CaMnRuSi2 (space group I-4m2), substitutional Al on the Si site (AlSi), 1 out of 10 by HSE06 (remark: doubtful: it includes the strain energy of another functional's geometry) -> ΔE_sub 0.97 eV
D022 VAl3 (space group I4/mmm), substitutional Ir on the vanadium site (Ir_{V}), 1 out of 9 by PBEsol -> ΔE_sub -0.24 eV
Ba2CuO3 (space group Immm), substitutional Sc on the Cu site (ScCu), 1 out of 5 by r2SCAN-L (remark: doubtful: it includes the strain energy of another functional's geometry) -> ΔE_sub -4.31 eV
TiPd4Al3 (space group R-3m), substitutional Zn on the Al site (ZnAl) (site 1 of 2), 1 out of 12 by PET-OMAD-S (machine-learned potential) -> ΔE_sub 0.58 eV
Cu2CdSiS2Te2 (space group C2), As substituting for Te, 1 in 8 by HSE06 (remark: doubtful: it includes the strain energy of another functional's geometry) -> ΔE_sub 1.24 eV
CaCr2HfO6 (space group R3), substitutional Mn on the Cr site (MnCr) (site 1 of 2), 1 out of 8 by PBEsol -> ΔE_sub 1.04 eV
1T-TiS2 (space group P-3m1), Pd substituting for Ti, 1 in 9 by HSE06 (remark: doubtful: it includes the strain energy of another functional's geometry) -> ΔE_sub 4.14 eV
Sc2AsS (space group R-3m), substitutional Mo on the Sc site (MoSc), 1 out of 14 by r2SCAN+SOC -> ΔE_sub 4.02 eV
Ti5Ge3 (space group P63/mcm), substitutional Ir on the Ge site (IrGe), 1 out of 12 by PBEsol -> ΔE_sub 0.78 eV
W2MoAl (space group P42/mmc), substitutional Cd on the Al site (CdAl), 1 out of 8 by r2SCAN+SOC (remark: doubtful: it includes the strain energy of another functional's geometry) -> ΔE_sub 2.43 eV
A15 Nb3Ge, substitutional Sn on the Nb site (SnNb), 1 out of 24 by SevenNet-0 (machine-learned potential) -> ΔE_sub 0.89 eV
MgCd2Te3 (space group P3m1), substitutional P on the Te site (PTe) (site 5 of 6), 1 out of 18 by PBEsol -> ΔE_sub 1.73 eV
BaLa2O4 (space group Fd-3m), Sr substituting for Ba, 1 in 4 by r2SCAN+rVV10 -> ΔE_sub 0.02 eV
Ca2ZnNAs (space group P4/mmm), substitutional Sn on the As site (SnAs), 1 out of 6 by WC (remark: doubtful: it includes the strain energy of another functional's geometry) -> ΔE_sub 1.48 eV
pyrochlore In2Ge2O7, substitutional Te on the O site (TeO) (2-fold site), 1 out of 28 by PBEsol (remark: doubtful: the cell isn't fully relaxed) -> ΔE_sub 7.30 eV
A15 Nb3Sn (space group Pm-3n), La substituting for Nb, 1 in 24 by r2SCAN+rVV10 -> ΔE_sub 1.94 eV
orthorhombic perovskite LaMnO3, substitutional Cd on the Mn site (CdMn), 1 out of 8 by r2SCAN+rVV10 -> ΔE_sub 2.64 eV
RuO2 (space group P42/mnm), Er substituting for Ru, 1 in 8 by PET-OMat-S (machine-learned potential) -> ΔE_sub -5.16 eV
Cu7Ge (space group Fm-3m), substitutional Sn on the Ge site (SnGe), 1 out of 4 by HSE06 (remark: doubtful: it includes the strain energy of another functional's geometry) -> ΔE_sub 0.08 eV
ordered Sn0.25Si0.25Ge0.5 (space group P-4m2), substitutional Ga on the Si site (GaSi) (site 1 of 2), 1 out of 8 by HSE06 (remark: doubtful: it includes the strain energy of another functional's geometry) -> ΔE_sub 0.18 eV
Al (space group I4/mmm), V substituting for Al, 1 in 36 by r²SCAN -> ΔE_sub -0.60 eV
BaLaAu2Zn2 (space group P-3m1), Ga substituting for Zn, 1 in 8 by optPBE-vdW (remark: doubtful: it includes the strain energy of another functional's geometry) -> ΔE_sub -0.18 eV
CsCl-type VRu, substitutional Mo on the Ru site (Mo_{Ru}), 1 out of 16 by r2SCAN+rVV10 -> ΔE_sub -0.52 eV
Sr2AlNbO6 (space group Fm-3m), Ir substituting for Al, 1 in 4 by HSE06 (remark: doubtful: it includes the strain energy of another functional's geometry) -> ΔE_sub 6.43 eV
BN (space group F-43m), Ga substituting for B, 1 in 27 by r²SCAN -> ΔE_sub 4.85 eV
SrPt3P (space group C2/m), substitutional Pd on the Pt site (PdPt) (12-fold site), 1 out of 18 by SevenNet-0 (machine-learned potential) -> ΔE_sub -0.09 eV
ferroelectric LiNbO3 (space group R3c), Se substituting for Nb, 1 in 8 by r²SCAN -> ΔE_sub 9.10 eV
wurtz-stannite MgCu2SiSe4, substitutional W on the Si site (WSi), 1 out of 4 by r2SCAN+D3(BJ) (remark: doubtful: it includes the strain energy of another functional's geometry) -> ΔE_sub 2.16 eV
Sr2MgTeO6 (space group C2/m), S substituting for O (5-fold site), 1 in 24 by PBEsol -> ΔE_sub 3.89 eV
Hf2V3Fe (space group R-3m), substitutional Sc on the Hf site (Sc_{Hf}), 1 out of 8 by HSE06 (remark: doubtful: it includes the strain energy of another functional's geometry) -> ΔE_sub 0.78 eV
MgBeSi2P4 (space group I-4), substitutional Au on the Mg site (AuMg), 1 out of 4 by r²SCAN -> ΔE_sub 1.72 eV
K2SrBe2F8 (space group R-3m), substitutional Ga on the Be site (GaBe), 1 out of 8 by r²SCAN -> ΔE_sub 5.37 eV